crystal  symmetry  case  functional  remark  result
α-Ga2O3  R-3c  interstitial W  DD-RSH-CAM  this charge state isn't settled  distance from the W atom to its nearest neighbour, O (charge +6) 1.78 Å; distance from the W atom to its nearest neighbour, O (charge +5) 1.79 Å; distance from the W atom to its nearest neighbour, O (charge +4) 1.85 Å; distance from the W atom to its nearest neighbour, O (charge +3) 2.00 Å; distance from the W atom to its nearest neighbour, O (charge +2) 2.08 Å
gas-phase reaction Al(OtBu)3 → Al(OtBu)2 + OtBu  -  -  a collision-limit estimate on ωB97M-V//PBE0-D3(BJ)  not checked against measurements  log10 of an upper bound on the high-pressure rate constant in s⁻¹ (200 °C) -34.1; log10 of an upper bound on the high-pressure rate constant in s⁻¹ (300 °C) -24.4; log10 of an upper bound on the high-pressure rate constant in s⁻¹ (400 °C) -17.6
a-InGaZnO₄ (low density, 4.75 g/cc)  -  Ga atom (neighbours O at 1.81, 1.82, 1.85 and 1.91 Å; nearest metal Ga at 3.10 Å), defect-free, quenched sample 6  LAK ΔSCF on r2SCAN geometries  not checked against measurements; a learned potential made the glass  core-level Ga 2p binding-energy shift (relative to its element's mean in the defect-free film) -0.48 eV
freestanding Hf₀.₅Zr₀.₅O₂ membrane with (001) faces and 8 cation layers, derived from the tetragonal P42/nmc polymorph  -  indexed on a 3.6 × 3.6 × 5.2 Å cell, Hf and Zr in alternate planes, in-plane lattice relaxed, with areas as cut, bare  one-shot HSE06 on r2SCAN+rVV10 orbitals and geometries  not checked against measurements  energy of the crystal that it was cut from relative to the bulk monoclinic (P21/c) phase 125.5 meV per cation
the reaction Ir(MeCp)(chd)(g) + 9/2 CH3CH2OH(g) → Ir(s) + 9/2 CH3CHO(g) + 6 C2H4(g)  -  chd: 1,3-cyclohexadiene  r2SCAN+rVV10//rev-vdW-DF2  this method missed its lab check, putting depositions too far uphill  electronic reaction energy 5.13 eV; reaction free energy with each gas at 1 bar (200 °C) 0.19 eV; reaction free energy with each gas at 1 bar (300 °C) -0.70 eV; reaction free energy with each gas at 1 bar (400 °C) -1.57 eV
electron-attachment-induced fragmentation of vapor-phase ZrO(OH) into Zr(OH)⁻ and neutral O  -  -  PBE0-D3(BJ)//ωB97X-D3(BJ)  not checked against measurements  thermochemical threshold energy at 0 K 7.10 eV
clean Ru(0001) surface  -  (cyclopentadienyl)tris(dimethylamido)hafnium adsorbed on a full inhibitor layer of C6H6 (bound by C6H6 → C6H6*; 2.5 per nm²), 1.57 nm² cell  r2SCAN+rVV10  -  shortest distance from the molecule's H to an inhibitor's H 2.04 Å; height of the precursor's Hf above the undisturbed layer's top heavy atom 4.3 Å; net Bader charge of the adsorbed molecule 0.01 e
bare Si(100) slab with p(2×2) dimer buckling  -  Cl atom (bonded to Si of the surface) of reacted SiH3Cl (split into SiH3 (on Si) and Cl (on Si)), coverage 0.85 per nm²  HSE06 ΔSCF on r2SCAN+rVV10 geometries  not checked against measurements; other products may be lower  core-level Cl 2p3/2 binding-energy shift (relative to Cl bonded to Si in gaseous SiH3Cl) -2.27 eV
4H-SiC  -  Ge–H complex (Ge_Si–Hᵢ), 4H polytype, charge 0, spin 1/2, on the quasi-cubic site of Si, about Cs symmetry, nucleus: C with 3 Si at 1.87 to 1.90 Å, 1 Ge at 1.96 Å and 1 H at 2.11 Å, 2.11 Å from the atom with the most spin, mean of 2 alike  DFT-HSE06  this charge is never the stable one  principal ¹³C hyperfine value (smallest in size) 17.3 MHz; principal ¹³C hyperfine value (middle in size) 17.3 MHz; principal ¹³C hyperfine value (largest in size) 28.8 MHz; core-polarization part of the isotropic ¹³C hyperfine coupling -2.96 MHz
bare Ag(111)  -  ordered monolayer of the thiol C12H26S (R-SH → RS* + ½ H2, R = dodecyl), 5.56 molecules per nm², 2 per cell  rev-vdW-DF2  this kind of calculation missed its lab check; without the metal adatoms that real thiolates bind  monolayer thickness (from the uncoated surface's top atom to the molecules', not counting H) 16.8 Å
gas-phase dissociative ionization e⁻ + InBr3(NCMe) → InBr3 + MeCN⁺ + 2 e⁻  -  NCMe: acetonitrile  ωB97M-V//ωB97X-D3(BJ)  not checked against measurements  thermochemical threshold energy at 0 K 12.72 eV
gaseous YI  -  name: yttrium monoiodide  binary-encounter-Bethe (BEB) theory on Hartree-Fock orbitals with an ωB97M-V threshold  not checked against measurements; Hartree-Fock's electronic state may differ from DFT's  peak total electron-impact ionization cross section 11.9 Å²; electron energy at the peak of the ionization cross section 45 eV
the gas-phase dissociative electron attachment e⁻ + SnMe3Ph → SnMe2Ph⁻ + CH3  -  -  PBE0-D3(BJ)//ωB97X-D3(BJ)  not checked against measurements  thermochemical threshold energy at 0 K 1.13 eV
[GeCl₅(H₂O)]⁻ + Cl⁻ = [GeCl₆]²⁻ + H₂O (aqueous)  -  -  PBE0-D3(BJ)/SMD//B3LYP-D4 with 12 explicit outer waters  the same calculation in ωB97M-V/SMD missed its lab check; the method's mean absolute error on like measurements is 2.2 log units  log10 of the binding constant at 25 °C -6.5
the gas-phase dissociative ionization e⁻ + FeCp2 → FeCp + Cp⁺ + 2 e⁻  -  -  PBE0-D3(BJ)//ωB97X-D3(BJ)  not checked against measurements; a ground state's spin is unsure  thermochemical threshold energy at 0 K 12.10 eV
Si-N bond breaking by acid hydrolysis (H₃O⁺ in water, Si3N4 cluster model Si(NH₂)F₂-N(SiH₃)₂)  -  3 further explicit waters, etchant at 1 mol/L, associative path  PBE0-D3(BJ)/SMD//B3LYP-D4  this method missed its lab check; the change with temperature is unreliable; ωB97M-V's Si-N barriers are far below those from measured etch rates  log10 of the Eyring rate per bond in s⁻¹ (80 °C, 1 mol/L of etchant) 5.7; log10 of the Eyring rate per bond in s⁻¹ (160 °C, 1 mol/L of etchant) 5.3
rock-salt Al₀.₇₅Sc₀.₂₅N with 6.25% of the cations replaced by Mg and 2.08% of the N atoms removed for charge neutrality  -  stress-free, one quasi-random Al33Sc12Mg3N47 cell  r2SCAN+rVV10  -  effective coordination number of Al 5.7; mean bond length of Al 2.051 Å; effective coordination number of Sc 5.8; mean bond length of Sc 2.157 Å; effective coordination number of Mg 5.5; mean bond length of Mg 2.135 Å
TiO₂ (rutile)  -  (100) film strained 25% of the way to the lattice of MoO2, space group Pnnm  HSE06 on r2SCAN+rVV10 geometries  not checked against measurements  calculated band gap 3.44 eV
gaseous PdI2⁺  -  doublet, rearranged, cation of: palladium diiodide  ωB97X-D3(BJ)  -  harmonic wavenumber (mode 1 of 3 in ascending order) 122 cm-1; harmonic wavenumber (mode 2 of 3 in ascending order) 146 cm-1; harmonic wavenumber (mode 3 of 3 in ascending order) 245 cm-1
amorphous C₉₆H₅₄ (a-C:H, [H] = 36 at.%)  -  one N2 molecule  r2SCAN on r2SCAN+rVV10 geometries  not checked against measurements; the glass is a bond-switching model; for the intact gas, which may also react with the glass  solution energy at the lowest site (from the free gas, negative if bound, median over 5 cells) -0.04 eV
ZrO₂ (zirconium oxide)  #137  substitutional P on the O site (P_O)  r2SCAN with HSE06 band edges  this method missed its lab check  highest stable charge 7 e; lowest stable charge -1 e
bare Ni(111) surface  -  ordered monolayer of the thiol C2H6S (R-SH → RS* + ½ H2, R = ethyl), 4.81 molecules per nm², 1 per cell  optB88-vdW on rev-vdW-DF2 geometries  not checked against measurements  reaction energy per molecule (from the uncoated surface and the gas, negative if favourable) -1.74 eV
gas-phase dissociative ionization e⁻ + Si(OEt) → Si⁺ + OEt + 2 e⁻  -  -  CCSD(T)//ωB97X-D3(BJ)  not checked against measurements; a structure keeps a stray imaginary mode  thermochemical threshold energy at 0 K 12.66 eV
Cl adatom on Cu(111)  -  -  RPBE  the same calculation in r2SCAN+rVV10 missed its lab check on barriers  hopping diffusion barrier in the easiest direction 0.053 eV